When 1-hexyne adsorbed on NH2/NH-terminated amorphous Si3N4 (4.3 NH2/nm², 4.3 NH/nm²) (in-plane cell area 1.16 nm²) is calculated with rev-vdW-DF2//r2SCAN+rVV10 (remark: not checked against measurements; one patch of a glass that a learned potential made; the slab has a lower form), the molecular adsorption energy (negative if bound) is -0.71 eV.
When an O atom (bonded to 2 In and 2 Zn; 3.28 Å from the defect) at an O vacancy (charge +2; the missing O was bonded to 4 In; nearest metals In at 2.1 Å, In at 2.5 Å, In at 2.6 Å, In at 2.7 Å and Zn at 3.6 Å) in amorphous In-Ga-Zn oxide (In:Ga:Zn = 2:1:1) is calculated with DFT-r2SCAN (remark: not checked against measurements; a learned potential made the glass; without the cell's charged background, about 0.2 eV higher per unit of positive charge; with the core hole its sign may differ), the initial-state O 1s binding-energy shift (relative to its element's mean in the defect-free film) is 0.48 eV and the initial-state O 1s binding-energy shift (relative to the same atom without the defect) is 0.33 eV.
When an O atom (bonded to 2 In and 1 Ga at 1.86 to 2.10 Å) (the lower in coupling of 2 such) in underdense amorphous InGaZnO4 of density 5.53 g/cm³ (sample 7, generated by quenching, no defect introduced) is calculated with r2SCAN with semicore states (remark: such values missed their lab check; a learned potential made the glass), the quadrupole coupling C_Q of ¹⁷O is 4.70 MHz.
When an O atom (neighbours In at 2.08 Å (which has 5 O), In at 2.17 Å (5 O), In at 2.20 Å (6 O), In at 2.43 Å (6 O); 2.42 Å from the defect) at interstitial H (charge -1; as H on metal; nearest metals In at 1.8 Å, In at 1.9 Å, Ga at 2.8 Å, Ga at 3.0 Å and Ga at 3.7 Å) in a-In-Ga-O (cation ratio In:Ga = 3:1) is calculated with LAK ΔSCF on r2SCAN geometries (remark: not checked against measurements; a learned potential made the glass; usually not the lowest form at this charge; without the cell's charged background, about 0.2 eV higher per unit of positive charge), the core-level O 1s binding-energy shift (relative to its element's mean in the defect-free film) is -0.58 eV.
When the point defect N_O in orthorhombic zirconium(IV) oxide (ZrO2) (space group Pca21, No. 29) (4a site, nearest neighbours 3 Zr + 1 O, d_avg = 2.23 Å) is calculated with DD-RSH-CAM (remark: a charge may not be stable; this method missed its lab check), the transition level above valence band (+3/+2) is 2.35 eV, the transition level below conduction band (+3/+2) is 4.12 eV, the transition level above valence band (+2/+1) is 2.52 eV, the transition level below conduction band (+2/+1) is 3.95 eV, the transition level above valence band (+1/0) is 2.65 eV and the transition level below conduction band (+1/0) is 3.82 eV.
When the band of the scissor of SiH2 bonded to Cl and O (mixed with the wag of SiH2 bonded to Cl and O; one mode per cell) at the reacting site after the step O-H* + SiH2Cl2 → O-SiH2Cl* + HCl on hydroxylated α-Al2O3(0001), with 15.3 bridging OH per nm² (1.4 nm² cell) is calculated with DFT-PBEsol (remark: not checked against measurements; the product may have lower forms; rough, from few k-points), the infrared intensity (per cell, summed over both in-plane directions) is 0.4 km/mol.
We ran DFT-r2SCAN on cubic titanium(III) nitride (TiN) (space group Fm-3m, No. 225) (under equibiaxial tensile strain in the (111) plane, relaxed along the normal) (remark: not checked against measurements; in r2SCAN an instability sets in before the peak) and found that its ideal biaxial strength (first peak of the true stress) is 56.9 GPa, its engineering biaxial strain at the peak stress is 18 % and its ratio of the ideal strength to the biaxial modulus is 0.094.
We ran r2SCAN+rVV10 on CO2 adsorbed on 4H-SiC(0001), with one H on each top Si atom (coverage 1.02 per nm², intact) (remark: not checked against measurements) and found that its adsorption energy (negative if bound) is -0.13 eV.
When the reaction Si(OH)3-OTi(OH)3 + H3PO4 (aqueous Si–O cleavage, Ti silicate cluster model) (associative alternative to the lowest reaction path identified, at 1 M etchant with 3 more explicit waters) is calculated with ωB97M-V/C-PCM//B3LYP-D4 (remark: this method missed its lab check; the metal has fewer neighbors than in many solids, so may react far more easily than its film; the metal may hold too few waters; forms with a further bridge, which can be much lower, were left out), the Gibbs energy barrier at 25 °C (largest rise from the reactants or any minimum reached first) is 76.0 kJ/mol.
We ran transition-state theory on HSE06-D3(BJ)//r2SCAN+rVV10 on H2O adsorbed on a full inhibitor layer of 1,2,4-triazole (bound by triazole + OH* → C2H2N3* + H2O; 3.4 per nm²) on a-SiO2 with a surface OH coverage of 4.1 per nm² (in-plane cell area 1.45 nm², pressure of the gas 10 Pa) (remark: r2SCAN+rVV10 missed its lab check on layers' densities and losses; one patch of a glass that a learned potential made; the slab has a lower form) and found that its log10 of the equilibrium fractional coverage by the intact molecule, ignoring reactions (250 °C) is -7.7.
We ran r2SCAN+rVV10 + harmonic transition-state theory on rescaled rev-vdW-DF2 geometries and vibrations on indiffusion of atomic oxygen at the aluminum/rhodium-terminated RhAl(110) surface (weakest-bound of 4 O adatoms per supercell (5.3 atoms/nm²), from its preferred subsurface site in the top 2.15 Å to its preferred site 2.15 to 4.3 Å below the surface, others still adsorbed) (remark: not checked against measurements) and found that its log10 of the rate constant in s⁻¹ (200 °C) is -5.6, its log10 of the rate constant in s⁻¹ (300 °C) is -2.4 and its log10 of the rate constant in s⁻¹ (400 °C) is -0.2.
When CH3NH(a) → CH3(a) + NH(a) on the ruthenium (10-15) surface is calculated with harmonic transition-state theory on rev-vdW-DF2 (remark: this method missed its lab check on barriers), the log10 of the forward rate constant in s⁻¹ (200 °C) is -2.0, the log10 of the forward rate constant in s⁻¹ (300 °C) is 0.7, the log10 of the forward rate constant in s⁻¹ (400 °C) is 2.6 and the log10 of the backward rate constant in s⁻¹ (300 °C, per site at unit coverages) is -4.5.
When a regular Si-O bond near the interface of nitrided SiO2 on 4H-SiC(11-20) (0.7 Å into the amorphous SiO2 from interface 1, total charge 0, reaction: Si-O + H2 → Si-H + H-O) is calculated with r2SCAN + harmonic transition-state theory (remark: one path at one site in one model; only H's modes are counted; no tunnelling; not checked against measurements), the kinetic isotope effect on the forward rate, hydrogen over deuterium (at 125 °C) is 1.6, the kinetic isotope effect on the forward rate, hydrogen over deuterium (at 400 °C) is 1.8, the kinetic isotope effect on the reverse rate, hydrogen over deuterium (at 125 °C) is 4.0 and the kinetic isotope effect on the reverse rate, hydrogen over deuterium (at 400 °C) is 2.5.
We ran optB88-vdW//rev-vdW-DF2 on the reaction SiH3Cl* → SiH3* + Cl* on Si-terminated CoSi2(111) precovered with 16.1 Si per nm² (1.12 nm² cell) (remark: the same calculation in rev-vdW-DF2 missed its lab check on clean surfaces' barriers) and found that its activation barrier from the adsorbed reactant is 0.85 eV, its reverse activation barrier from the separately adsorbed products is 1.80 eV, its energy of the transition state relative to the gas-phase reactant is 0.52 eV and its energy of the transition state less that on the clean surface, both relative to the gas is 0.05 eV.
We ran transition-state theory on ωB97M(2)//PBE0-D3(BJ) on the gas-phase reaction B(OMe)3 + HF → BF(OMe)2 + MeOH (remark: not checked against measurements; the barrier from the reactants' complex may be much higher) and found that its log10 of the rate per molecule in s⁻¹ under 100 Pa of the co-reactant (200 °C) is -5.2, its log10 of the rate per molecule in s⁻¹ under 100 Pa of the co-reactant (300 °C) is -3.7 and its log10 of the rate per molecule in s⁻¹ under 100 Pa of the co-reactant (400 °C) is -2.7.
When an O atom (bonded to 2 In, 1 Ga and 1 Zn; 4.00 Å from the defect) at an O vacancy holding one H (charge +1; as H on metal; the missing O was bonded to 2 In and 1 Ga; nearest metals In at 2.0 Å, In at 2.1 Å, Ga at 3.0 Å, In at 3.3 Å and Zn at 3.3 Å) in amorphous mixed oxide of indium, gallium and zinc in the atomic proportions 1:2:1 is calculated with LAK on r2SCAN geometries (remark: such values missed their lab check; a learned potential made the glass), the quadrupole coupling C_Q of ¹⁷O is -3.04 MHz.
We ran DFT-PBEsol on Al at the grain boundary of a Σ3 (112)[1-10] symmetric tilt bicrystal of fcc Cu (1.6 solutes per nm² of boundary) (remark: the same calculation in r2SCAN missed its lab check) and found that its segregation energy from its most stable site in bulk Cu (negative if bound) (most stable site) is -0.11 eV.
We ran ωB97M-V//ωB97X-D3(BJ) on the gas-phase dissociative electron attachment e⁻ + SiF2(SMe) → SiF2⁻ + SMe (remark: not checked against measurements) and found that its thermochemical threshold energy at 0 K is 1.25 eV.
We ran r2SCAN with semicore states on an O atom (bonded to 2 Ga and 1 Zn at 1.78 to 2.16 Å) in amorphous mixed oxide of indium, gallium and zinc in the atomic proportions 1:3:6 (sample 2, generated by quenching, no defect introduced) (remark: such values missed their lab check; a learned potential made the glass; the sign means little, as η is near 1) and found that its quadrupole coupling C_Q of ¹⁷O is 4.66 MHz.
We ran r2SCAN+rVV10 on rev-vdW-DF2 geometries on an ordered monolayer of the thiol C6H6S (R-SH → RS* + H*, R = phenyl, H* on a surface anion) on clean anatase TiO2(101) surface (remark: this kind of calculation missed its lab check; at one density or more, protons moved, so the layer isn't quite the equation's product) and found that its packing density with the lowest energy per molecule (out of 2.58, 3.45 and 5.17) is 2.58 molecules/nm².
When an unsupported 8-cation-layer (100) slab cleaved from ferroelectric o-Hf0.5Zr0.5O2 (Pca21) (c-axis polarization, plane-by-plane Hf/Zr alternation, top and bottom each with 2 × (2 F in place of one O) per 26 Å² cell) is calculated with r2SCAN+rVV10 (remark: not checked against measurements), the surface energy (mean of both faces, relative to the crystal and free HF and H2O at 0 K) is -1.09 J/m², the energy relative to the bulk monoclinic (P21/c) phase and free HF and H2O at 0 K is -178.0 meV per cation, the energy of the crystal that it was cut from relative to the bulk monoclinic (P21/c) phase is 38.7 meV per cation, the energy change from the bare film (per O replaced by 2 F, taking up HF and giving off H2O, negative if favorable) is -2.365 eV, the vacuum level at the polarization's positive face minus that at its negative face is -0.19 eV and the change in ionisation energy from the bare film (from the bulk band edge, mean of both faces) is 1.51 eV.
We ran r2SCAN+rVV10 on one NO molecule in non-crystalline SiOCN with 11 atom % H (represented by Si40O40N18C10H14) (most favorable site in one cell, center to nearest glass atom 3.13 Å before insertion, shortest contact after insertion 2.80 Å for N–H, no thermal motion) (remark: the glass is a bond-switching model; the search can miss sites where the gas takes an electron or reacts) and found that its harmonic wavenumber of the guest with the glass held still (highest mode) is 1990 cm-1, its harmonic wavenumber of the guest with the glass held still (2nd highest mode) is 110 cm-1, its harmonic wavenumber of the guest with the glass held still (3rd highest mode) is 80 cm-1, its harmonic wavenumber of the guest with the glass held still (4th highest mode) is 60 cm-1 and its harmonic wavenumber of the guest with the glass held still (5th highest mode) is 50 cm-1.
We ran HSE06 ΔSCF on r2SCAN+rVV10 geometries on a surface Si atom (bonded to 3 Si, and to Si of the adsorbate; 0.3 Å below the adsorbate-free surface's top heavy atom) beside reacted SiH2Cl2 (split into ClH2Si (on Si) and Cl (on Si)) on clean Si(100)-p(2×2) with buckled dimers (surface concentration Γ = 0.85 nm⁻²) (remark: its lab check passed, but had no case like this; other products may be lower) and found that its core-level Si 2p3/2 binding energy (from the vacuum level of the adsorbate-free surface, calibrated to one measured line) is 104.50 eV and its core-level Si 2p3/2 binding-energy shift (relative to the substrate's own line) is 0.20 eV.
When the reaction Hf(NEtMe)4 → C12H31HfN4* + H* (by C-H scission; Hf(NEtMe)4 = tetrakis(ethylmethylamido)hafnium) at a full inhibitor layer of trimethoxy(propyl)silane (bound by Si(nPr)(OMe)3 → SiC5H13O2* + CH2O* + ½ H2; 2.0 per nm²) on bare W(110) (1.48 nm² cell, gas at 10 Pa) is calculated with transition-state theory on rev-vdW-DF2//r2SCAN+rVV10 (remark: not checked against measurements; a product has no bond to the surface, and might desorb; an unconfirmed saddle; the inhibitors move aside, over an unknown barrier; with estimated vibrations), the log10 of the reverse rate constant in s⁻¹ (250 °C) is 7.9.